Calculations on [Ga(C2H8N2)(OH)(H2O)3]²⁺(aq) (octahedral, singlet, ligand bound by 2 amine N; ligand, in any protonation state: ethylenediamine) with ωB97M-V/SMD//B3LYP-D4 with no outer waters yield a q_IAO(Ga) of 1.29 e, an intrinsic atomic orbital charge on the ethylenediamine ligand of 0.62 e, an IAO charge per coordinated H2O (avg.) of 0.21 e, an IAO fragment charge of the hydroxido ligand of -0.55 e and an IAO charge on the most positive H of 0.444 e.
With ωB97M-V/SMD//B3LYP-D4 with no outer waters, we obtain for the water-solvated [Ga(HO2)3(H2O)2] complex (trigonal bipyramidal, singlet, ligand bound by 3 O, protonated at O ×3; ligand, in any protonation state: peroxide) a q_IAO(Ga) of 1.34 e, a ⟨q_IAO(HO2)⟩ per ligand of -0.55 e, an IAO charge per coordinated H2O (avg.) of 0.16 e and an IAO charge on the most positive H of 0.442 e.
Calculations on aqueous [Ga(C3H4N2)2(H2O)4]³⁺ (octahedral, singlet, ligand bound by 2 ring N, protonated at ring N ×2; ligand, in any protonation state: imidazole) with ωB97M-V/SMD//B3LYP-D4 with no outer waters yield a q_IAO(Ga) of 1.31 e, a mean intrinsic atomic orbital charge per imidazole ligand of 0.37 e, an IAO charge per coordinated H2O (avg.) of 0.24 e and an IAO charge on the most positive H of 0.451 e.
With ωB97M-V/SMD//B3LYP-D4 with no outer waters, we obtain for [Ga(C2H7NO)(H2O)4]3+ in water (octahedral, singlet, ligand bound by 1 alcohol OH and 1 amine N, protonated at coordinated alcohol O; ligand, in any protonation state: ethanolamine) a q_IAO(Ga) of 1.38 e, an intrinsic atomic orbital charge on the ethanolamine ligand of 0.60 e, an IAO charge per coordinated H2O (avg.) of 0.25 e and an IAO charge on the most positive H of 0.459 e.
Calculations on [Ga(HO2)(H2O)5]²⁺(aq) (octahedral, singlet, ligand bound by 1 O, protonated at O; ligand, in any protonation state: peroxide) with ωB97M-V/SMD//B3LYP-D4 with no outer waters yield a q_IAO(Ga) of 1.38 e, a total IAO charge on coordinated HO2 of -0.55 e, an IAO charge per coordinated H2O (avg.) of 0.23 e and an IAO charge on the most positive H of 0.455 e.
Calculations on [Ga(HO2)2(H2O)4]+ in aqueous media (octahedral, singlet, ligand bound by 2 O, protonated at O ×2; ligand, in any protonation state: peroxide) with ωB97M-V/SMD//B3LYP-D4 with no outer waters yield a q_IAO(Ga) of 1.32 e, a ⟨q_IAO(HO2)⟩ per ligand of -0.55 e, an IAO charge per coordinated H2O (avg.) of 0.20 e and an IAO charge on the most positive H of 0.446 e.
With ωB97M-V/SMD//B3LYP-D4 with no outer waters, we obtain for [Ga(SO3)(H2O)5]+ in aqueous media (octahedral, singlet, ligand bound by 1 O; ligand, in any protonation state: sulfite) a q_IAO(Ga) of 1.32 e, a total IAO charge on coordinated SO3 of -1.28 e, an IAO charge per coordinated H2O (avg.) of 0.19 e and an IAO charge on the most positive H of 0.452 e.
With ωB97M-V/SMD//B3LYP-D4 with no outer waters, we obtain for aqueous [Ga(NO2)(H2O)5]²⁺ (octahedral, singlet, ligand bound by 1 O; ligand, in any protonation state: nitrite) a q_IAO(Ga) of 1.39 e, a total IAO charge on coordinated NO2 of -0.61 e, an IAO charge per coordinated H2O (avg.) of 0.24 e and an IAO charge on the most positive H of 0.458 e.
With ωB97M-V/SMD//B3LYP-D4 with no outer waters, we obtain for [GaCl(OH)(H2O)4]+ in aqueous media (singlet octahedral complex) a q_IAO(Ga) of 1.20 e, an IAO charge q(Cl) of the ligand atom of -0.48 e, an IAO charge per coordinated H2O (avg.) of 0.21 e, an IAO fragment charge of the hydroxido ligand of -0.56 e and an IAO charge on the most positive H of 0.444 e.
Calculations on [Ga(C2H6O2)(H2O)4]3+ in water (octahedral, singlet, ligand bound by 2 alcohol OH, protonated at coordinated alcohol O ×2; ligand, in any protonation state: ethylene glycol) with ωB97M-V/SMD//B3LYP-D4 with no outer waters yield a q_IAO(Ga) of 1.42 e, an intrinsic atomic orbital charge on the ethylene glycol ligand of 0.53 e, an IAO charge per coordinated H2O (avg.) of 0.26 e and an IAO charge on the most positive H of 0.462 e.
Calculations on aqueous [Ga(C3H5NO2S)(H2O)3]⁺ (octahedral, singlet, ligand bound by 1 amine N, 1 carboxyl O and 1 thiol S; ligand, in any protonation state: L-cysteinate) with ωB97M-V/SMD//B3LYP-D4 with no outer waters yield a q_IAO(Ga) of 1.11 e, an intrinsic atomic orbital charge on the L-cysteinate ligand of -0.78 e, an IAO charge per coordinated H2O (avg.) of 0.22 e and an IAO charge on the most positive H of 0.447 e.
Calculations on [Ga(C6H5O3)(H2O)4]²⁺(aq) (octahedral, singlet, ligand bound by 1 carbonyl O and 1 phenolic O; ligand, in any protonation state: maltolate) with ωB97M-V/SMD//B3LYP-D4 with no outer waters yield a q_IAO(Ga) of 1.37 e, an intrinsic atomic orbital charge on the maltolate ligand of -0.32 e, an IAO charge per coordinated H2O (avg.) of 0.24 e and an IAO charge on the most positive H of 0.456 e.
Calculations on [Ga(NH3)4(H2O)2]3+ in water (singlet octahedral complex) with ωB97M-V/SMD//B3LYP-D4 with no outer waters yield a q_IAO(Ga) of 1.32 e, a ⟨q_IAO(NH3)⟩ per ligand of 0.31 e, an IAO charge per coordinated H2O (avg.) of 0.22 e and an IAO charge on the most positive H of 0.445 e.
With ωB97M-V/SMD//B3LYP-D4 with no outer waters, we obtain for aqueous [GaCl5]²⁻ (trigonal bipyramidal, singlet) a q_IAO(Ga) of 0.67 e and an average intrinsic atomic orbital (IAO) charge per Cl ligand of -0.53 e.
Calculations on [Ga(NH3)6]3+ in water (singlet octahedral complex) with ωB97M-V/SMD//B3LYP-D4 with no outer waters yield a q_IAO(Ga) of 1.25 e, a ⟨q_IAO(NH3)⟩ per ligand of 0.29 e and an IAO charge on the most positive H of 0.352 e.
With ωB97M-V/SMD//B3LYP-D4 with no outer waters, we obtain for [Ga(HP2O7)(OH)(H2O)3]⁻(aq) (octahedral, singlet, ligand bound by 2 phosphoryl O, protonated at phosphoryl O; ligand, in any protonation state: pyrophosphate) a q_IAO(Ga) of 1.29 e, a total IAO charge on coordinated HP2O7 of -2.35 e, an IAO charge per coordinated H2O (avg.) of 0.18 e, an IAO fragment charge of the hydroxido ligand of -0.49 e and an IAO charge on the most positive H of 0.445 e.
Calculations on [Ga(C4H5NO2)(OH)(H2O)4]²⁺(aq) (octahedral, singlet, ligand bound by 1 carbonyl O, protonated at amide N; ligand, in any protonation state: succinimidate) with ωB97M-V/SMD//B3LYP-D4 with no outer waters yield a q_IAO(Ga) of 1.36 e, an intrinsic atomic orbital charge on the succinimidate ligand of 0.20 e, an IAO fragment charge of the hydroxido ligand of -0.51 e, an IAO charge per coordinated H2O (avg.) of 0.23 e and an IAO charge on the most positive H of 0.452 e.